Simulation summary

Formula & Symmetry & System & Method & Remark & Result \\
\hline
ordered In₀.₁₂₅Al₀.₈₇₅N & Cm & Zn interstitial (Znᵢ), an ordered alloy & DFT (r2SCAN) & a lower state may be missing & number of unpaired electrons in the +2 charge state 0.0; number of unpaired electrons in the +1 charge state 1; number of unpaired electrons in the 0 charge state 0.0 \\
free-standing (101) slab of tetragonal (P42/nmc) HfO₂ with 6 cation layers & - & indexed on a 3.6 × 3.6 × 5.2 Å cell, bare, doped with 1 Ti for Hf per 45 Å² cell, dopants in the second cation layer & r2SCAN+rVV10 & not checked against measurements; the doped film is only metastable & solution energy E_sol referenced to rutile-phase TiO₂ and monoclinic HfO₂ 0.126 eV per Ti; vacuum-level offset of the doped film minus that of the undoped film (dopant-side face relative to the opposite face) 0.01 eV \\
aluminum nitride (AlN) & - & C interstitial (Cᵢ), charge +2 & DFT (r2SCAN) & - & Q_Al (Bader, single atom at r = 3.3 Å from the defect centre) 2.40 e; Q_N (Bader, single atom at r = 4.1 Å from the defect centre) -2.44 e \\
isolated slab with 6 metal-atom layers built from bulk P21/c Hf₀.₅Zr₀.₅O₂ in the (001) orientation & - & Hf and Zr in alternate planes, with 1 HCl taken up on each face per 27 Å² cell & r2SCAN+rVV10 & not checked against measurements & surface stress f along the 5.11 Å cell axis (f > 0 for tension) 0.95 N/m; surface stress perpendicular to the 5.11 Å cell edge (tensile positive) -1.57 N/m; absolute shear surface stress along the 5.11 Å lattice vector 1.87 N/m \\
hafnium cobalt silicide (HfCo₂Si₂) & I4/mmm & r2SCAN structure & r2SCAN + Boltzmann transport with a constant relaxation time & this method missed its lab check on Hall coefficients for a constant mean free path; a component's sign depends on the scattering that is assumed & ordinary low-field Hall coefficient RH for B ∥ a at 295 K (negative for electrons) 1.44 ×10⁻¹⁰ m³/C; low-field ordinary Hall coefficient RH at 295 K for B ∥ c 1.52 ×10⁻¹⁰ m³/C; ordinary RH at 295 K (low-field limit, directional average, negative if electron-like) 1.47 ×10⁻¹⁰ m³/C \\
amorphous HfO2 with 6.7 OH per nm² & - & reaction O-H* + HfCp2Me2 → O-Hf(C5H5)2Me* + CH4 (HfCp2Me2 = bis(cyclopentadienyl)dimethylhafnium) at a full inhibitor layer of trimethoxy(propyl)silane (bound by Si(nPr)(OMe)3 + H* → SiC5H13O2* + CH4O; 2.5 per nm²), 1.19 nm² cell & rev-vdW-DF2//r2SCAN+rVV10 & not checked against measurements; from a constrained structure, not a true saddle; one patch of a glass that a learned potential made & energy of the transition state with respect to the separated reactants 3.35 eV; ΔE‡ (from the adsorbed state) 3.96 eV; ΔETS, inhibited minus uninhibited surface, each at its best site 3.63 eV \\
amorphous Ga-Zn mixed oxide with a molar Ga-to-Zn ratio of 1:5 & - & Zn atom (neighbours O at 1.93, 1.99 and 2.01 Å; nearest metal Zn at 2.81 Å; 2.44 Å from the defect) at an O vacancy holding one H (charge 0; as H on metal; the missing O was bonded to 5 Zn; nearest metals Zn at 2.0 Å, Zn at 2.2 Å, Zn at 2.2 Å, Zn at 2.4 Å and Zn at 2.4 Å) & DFT (r2SCAN) & a learned potential made the glass; it may ionize in a larger cell; this form is never the stable one in HSE06 & s-orbital spin population in the atom's PAW sphere 0.049 electrons; l = 1 projected spin population in the atom's PAW augmentation sphere 0.040 electrons; local d spin magnetization in the PAW sphere 0.014 electrons \\
fluorinated β-Ga2O3(010), with 11.6 F per nm² & - & ligand transfer F* + AlCl(CH3)2 → Cl* + AlF(CH3)2, which hands Cl to a top Ga atom (originally bonded to 3 F and 2 O; already with 2 Cl in place of as many F), 1.37 nm² cell & r2SCAN+rVV10 & not checked against measurements; other bonds change too; the ligand ends on another atom; the surface is metastable, as it has a lower form & energy of reaction between the separated reactants and the separated products -0.55 eV; product desorption energy 1.26 eV \\
Ge-H oxidation of GeF₃-H by HO₂⁻(aq) & - & 3 further explicit waters, etchant at 1 mol/L, an alternative to the lowest path found, multistep oxidation & ωB97M-V/SMD//B3LYP-D4 & this method missed its lab check; rough, as a constrained structure stands in for a saddle; ωB97M-V's barriers for Ge and SiGe are far above those from measured etch rates & activation free energy at 25 °C (largest rise from the reactants or any earlier minimum) 121.7 kJ/mol \\
interstitial H in amorphous In-Zn oxide (In:Zn = 1:3) & - & - & HSE06 (relaxed in HSE06) & a learned potential made the glass; probably too shallow; leaves out levels buried in the valence band; some of its traps are shallow in r2SCAN, and may ionise in a larger cell & σ of the occupied KS level of H over sites, charge -1 0.22 eV \\
reaction Co(CH3C(O)CHC(CH2)O)(acac)2* → Co(acac)2* + CH3C(O)CHC(CH2)O* on Co/Si-terminated CoSi(100) & - & acac: acetylacetonate & r2SCAN+rVV10//rev-vdW-DF2 & this method puts whole depositions too far uphill; the slab's lower magnetic state isn't used & reaction energy E_rxn, non-interacting separate adsorbates -0.37 eV \\
intermetallic CuAl & C2/m & interstitial Cu (Cuᵢ), cell with β = 125° & RPBE + transition-state theory with r2SCAN vibrations & the same calculation in r2SCAN missed its lab check on diffusion in compounds; the path runs obliquely to this direction & base-10 logarithm of the a-axis defect diffusivity in cm²/s at 300 °C -13.6 \\
thermal ALD of Ru on Ru(0001) from Ru(C6H6)(tmm), then HI, then H2 & - & doses: 10 Pa for 2 s then 100 Pa for 10 s then 100 Pa for 10 s, with 5 s purges, tmm: trimethylenemethane & a mean-field microkinetic model on rev-vdW-DF2 (worse than guessing on published processes) & this model missed its lab check; the model has no sink for the precursor's carbon, so any that stays limits growth; no growth of Ru, with solid C favoured; that may be false, as this functional puts deposition too far uphill; not yet steady & net Ru deposition per ALD cycle at 100 °C 0.0095 atoms/nm²; net Ru deposition per ALD cycle at 200 °C 0.021 atoms/nm² \\
the gas-phase reaction GeMe3(nBu) → GeHMe3 + C4H8 & - & C4H8: 1-butene & transition-state theory on PBE0-D3(BJ) & not checked against measurements & log10 of the HPL rate constant k∞ in s⁻¹ at 200 °C -27.3; log10 of the HPL rate constant k∞ in s⁻¹ at 300 °C -20.1; log10 of the HPL rate constant k∞ in s⁻¹ at 400 °C -15.1 \\
InGaZnO₄ in a low-density amorphous state at 5.53 g/cm³ & - & Ga atom (with a share of the trapped electrons; neighbours O at 1.84, 1.84, 1.86 and 1.89 Å; nearest metal Ga at 2.70 Å; 2.25 Å from the defect) at an O vacancy (charge 0; the missing O was bonded to 1 In, 1 Ga and 2 Zn; nearest metals In at 1.9 Å, Zn at 2.0 Å, Zn at 2.2 Å, Ga at 2.3 Å and Zn at 3.6 Å) & LAK on r2SCAN geometries & such values missed their lab check; a learned potential made the glass; the sign means little, as η is near 1 & C_Q(⁷¹Ga) 17.3 MHz; EFG asymmetry parameter η 0.89 \\
cubic Sc2O3 & Ia-3 & vacancy of Sc next to interstitial H, charge -2, on the Sc site with 6 O at 2.08 to 2.16 Å, atom: Sc with 6 O at 1.99 to 2.22 Å, 3.2 Å from the defect & DFT (r2SCAN) & - & ground-state Bader charge of Sc 2.07 e; defect-induced change in the Bader charge on scandium -0.01 e \\
(110) surface of molybdenum carrying 8.0 F per nm² on the terrace & - & etch step *MoF4 + *F → MoF5(g) (the Mo is an adatom, and takes F from the terrace), 1.12 nm² cell & r2SCAN+rVV10 & not checked against measurements; the product is barely a minimum & ΔEr for forming the adsorbed products, before they desorb 0.65 eV \\
calcium nickel germanide (CaNi₂Ge₂) & I4/mmm & - & DFT (PBEsol) & not checked against measurements & total Fermi surface area, summed over both spins 31.8 Å⁻²; Fermi velocity averaged over the Fermi surface 5.52 ×10⁵ m/s; density of states at the Fermi level 0.602 states/(eV atom) \\
W_5 on clean Ta-terminated θ-TaN(0001) & - & lowest heaped or upright form & DFT (PBEsol) & - & shortest W-W distance in the cluster 2.39 Å; closest contact with a surface Ta atom 2.55 Å; net Bader charge of the cluster -1.13 e; Hirshfeld-partitioned net spin moment on the supported cluster 0.0 μ_B; adhesion energy relative to the free cluster frozen in its supported geometry (positive = bound) 17.81 eV \\
gas-phase ion-pair formation e⁻ + ZnH(iPr) → ZnH⁻ + iPr⁺ + e⁻ & - & - & r2SCAN-D4//ωB97X-D3(BJ) & not checked against measurements & thermochemical threshold at 0 K 9.07 eV \\
bilayer of a-Al₂O₃ on top of a-InGa₃Zn₂O₈ & - & Ga atom (bonded to 4 O at 1.79 to 2.09 Å and 1 Cl at 2.52 Å; bonded to the added Cl; 0.5 Å into the amorphous InGa3Zn2O8 from the interface) at an O vacancy with added Cl (charge +1; 0.8 Å into the amorphous InGa3Zn2O8 from the interface) in a stack & r2SCAN ΔSCF on HSE06 geometries & atoms' shifts narrowly missed their lab check; one small model of the interface & change in the same atom's Ga 2p binding energy on introducing the defect 0.80 eV \\
lone Cs atom on free-standing graphene with a six-atom hole made by deleting a single ring & - & - & rev-vdW-DF2 on r2SCAN+rVV10 geometries & not checked against measurements; leaving the opening costs more & cross-layer diffusion barrier starting at the landing site 0.45 eV \\
Ge & - & substitutional Ni atom (NiGe), net spin 1 μB at charge -1 and 2 μB at charge -2 & DD-r2SCAN & the spin is unsure; such barriers missed their lab check, and real ones can be far lower & classical activation energy for electron capture at charge -1, from the CC diagram 0.23 eV; Marcus barrier height for electron trapping at the defect with charge -1 0.30 eV; Marcus hole-capture barrier, q = -2 0.52 eV \\
H-free a-SiO_xC_y with 9 at.% C (cell composition Si₄₂C₁₀O₆₄) & - & reaction Si-C + HF → Si-F + H-C of one molecule with one Si-C bond, at one 1.89 Å bond picked as typical, with the attacked Si bonded to 2 O and 2 C, and the leaving C to 4 Si at angles of 84°, 103° and 112° to the bond & r2SCAN+rVV10 & the glass is a bond-switching model & zero-point shift in the energy of the molecular precursor state at the bond (free gas and empty glass as reference) 0.09 eV; ΔZPE‡ relative to the separated gas molecule and glass host -0.02 eV; zero-point energy correction to the reaction energy (relative to the free gas and the empty glass) 0.12 eV \\
gas-phase reaction SiH3(NSi2H6) + NH3 → SiH2(NH2)(NSi2H6) + H2 & - & NSi2H6: disilylamido & r2SCAN-D4//PBE0-D3(BJ) & - & ΔH_298K for the reaction -57.3 kJ/mol \\
D022 Al₃Hf & - & (110) top surface, current along [1-11], single crystal with fully diffuse surfaces, D022 structure & r2SCAN + a Boltzmann size-effect model & not checked against measurements; its bulk resistivity comes from a calculation that missed its lab check & electrical resistivity at T = 295 K for a square cross-section interconnect line with 5 nm width 40.2 μΩ·cm; electrical resistivity at T = 295 K for a square cross-section interconnect line with 10 nm width 24.8 μΩ·cm; electrical resistivity at T = 295 K for a square cross-section interconnect line with 20 nm width 17.0 μΩ·cm \\
NiAl(110) (clean surface) & - & C atom (bonded to 3 H and Si; one of 3 alike) of intact adsorbed SiMe3F, coverage 1.08 per nm² & PBEsol ΔSCF on r2SCAN+rVV10 geometries & not checked against measurements; the hole is probably overscreened in this small cell & core-level C 1s binding-energy shift (relative to C bonded to 3 H and Si in gaseous SiMe3F, after adding the adsorbate-free surface's work function) -0.48 eV \\
amorphous Ga-Zn mixed oxide with a molar Ga-to-Zn ratio of 1:2 & - & O atom (neighbours Zn at 1.95 Å (which has 4 O), Zn at 1.96 Å (3 O), Zn at 1.97 Å (4 O), Zn at 2.00 Å (4 O); 3.31 Å from the defect) at an O vacancy (charge +1; the missing O was bonded to 4 Zn; nearest metals Zn at 1.7 Å, Zn at 2.1 Å, Zn at 2.1 Å, Zn at 2.6 Å and Zn at 3.2 Å) & DFT (r2SCAN) & a learned potential made the glass; this form is never the stable one in HSE06 & s-orbital spin population in the atom's PAW sphere 0.005 electrons; l = 1 projected spin population in the atom's PAW augmentation sphere 0.035 electrons \\
SiCl2 adsorbed on Si-terminated tetragonal MoSi2(112) & - & - & r2SCAN+rVV10//rev-vdW-DF2 & the same calculation in rev-vdW-DF2 missed its lab check & adsorption energy ΔE_ads (exothermic negative) -2.51 eV; formation energy w.r.t. HCl(g) + SiH₄(g) + H₂(g) -2.42 eV \\
4H-SiC & - & Co substitutional on Si (CoSi), on the hexagonal site of Si, net spin 4 μB at charge -1 and 3 μB at charge -2 & DD-r2SCAN + one-dimensional multiphonon theory with HSE06 coupling & the spin is unsure; other routes probably dominate; such values missed their lab check badly, and real capture can be far faster & electron capture cross section by direct multiphonon emission at 300 K for the defect in charge state -1 1.9e-23 cm² \\
neutral Be atom interacting with a neutral Xe atom in vacuum & - & lowest electronic state found, head-on collision, by centre-of-mass energy & scalar-relativistic LDA & not checked against measurements & minimum interatomic separation R_min in a collision at 1000 eV 0.3812 Å; minimum interatomic separation R_min in a collision at 3000 eV 0.2365 Å \\
a-In–Ga–Zn–O with cation ratio In:Ga:Zn = 4:2:3 & - & O atom (bonded to 2 In, 1 Ga and 1 Zn; 3.68 Å from the defect) at interstitial H (charge -1; as H on metal; nearest metals Zn at 1.6 Å, In at 1.9 Å, In at 2.4 Å, In at 3.1 Å and In at 3.2 Å) & LAK on r2SCAN geometries & such values missed their lab check; a learned potential made the glass; usually not the lowest form at this charge; includes a lasting rearrangement of the glass & C_Q(¹⁷O) -1.64 MHz \\